First-principles data

Ca₂SeO in #123 by DFT-LDA -> volume 19.6 Å³/atom